Computed values

With PBEsol, we obtain for Au2 S1 Se3 Si1 Sr1 [P1, no. 1] an electron effective mass m* of 0.26 m_0.
With SOGGA, we obtain for Ga4 La1 Ti2 [I4/mmm, no. 139] a density of states N(E) averaged over approximately E_F ± 0.2 eV of 0.870 states/eV per atom.
Calculations on V2ZrN [Cmmm] with r2SCAN yield a crystal density of 6.438 g/cc, a nearest-neighbor distance averaged over all atoms of 2.068 Å, a lattice constant a of 4.578 Å, a cell length b of 8.027 Å, a length of lattice vector c of 2.908 Å and an avg. NN distance at the V site (2 neighbors) of 1.995 Å.
With AM05, we obtain for Ag1 Cs1 O2 Rb4 Te1 [P4/mmm, no. 123] (remark: doubtful: it includes the strain energy of another functional's geometry) a mixing energy relative to Cs₅AgO₂Te and Rb₅AgO₂Te in the P4/mmm structure of 0.851 meV per atom.
Calculations on C4 Sn3 Ti1 [R3m, no. 160] with HSE06 yield a calculated direct band gap of 2.503 eV.
Calculations on Pt1 Ru1 [P4/mmm, no. 123] with MS-PBEl yield a density of states N(E) averaged over approximately E_F ± 0.2 eV of 1.268 states/eV per atom and a mean magnitude of the group velocity on the Fermi surface of 5.041 10⁵ m/s.
With MACE-MPA-0 (machine-learned potential), we obtain for ScAgAl [P-6m2] (remark: without LO-TO splitting) a highest optical phonon frequency at Γ of 279 1/cm.
With HISS, we obtain for N1 Nd3 Sn1 [Pm3̄m, no. 221] a magnetic moment of 2.00 Bohr magnetons per atom.
With r2SCAN, we obtain for Sc1 Zr4 [I4/m, no. 87] (remark: doubtful) a room-temperature resistivity of 82.0 micro-ohm cm.
With optB88-vdW, we obtain for Co3 Ni1 Si8 [Pm3̄m, no. 221] (+3% biaxial strain in the (110) plane) a density of states N(E) averaged over approximately E_F ± 0.4 eV of 0.333 states/eV per atom, an elastic strain energy of 19.19 meV per atom and an average of the two in-plane principal stresses (tension taken as positive) of 6.696 GPa.
Calculations on H [Pa-3] with PET-OMAD-S+D3(BJ) (machine-learned potential) yield a mean atomic volume of 11.2 Å³/atom.
Calculations on strontium magnesium tetrafluoride (SrMgF₄) [I4₁/a, no. 88] with HISS (remark: without LO-TO splitting) yield a highest optical phonon frequency at Γ of 523 1/cm.
Calculations on Li1 S1 Sb1 [C2/m, no. 12] (at 3 GPa) with PBEsol yield a mean atomic volume of 20.2 Å³/atom.
Calculations on Ag6 Al1 Eu2 Ga3 [P6̄m2, no. 187] with HSE06 yield a magnetic moment of 1.22 Bohr magnetons per atom.
With r2SCAN, we obtain for Cs1 In2 Rb3 Te4 Tl2 [Pm, no. 6] a calculated E_gap of 1.38 eV.
Calculations on Ga1 Ge2 Mn2 Zn1 [Cmcm, no. 63] with r2SCAN yield a crystal density of 7.224 g/cc, a nearest-neighbor distance averaged over all atoms of 2.511 Å, a lattice constant a of 5.478 Å, a cell length b of 11.94 Å, a length of lattice vector c of 5.487 Å and an average bond length from Ga to its 9 closest atoms of 2.660 Å.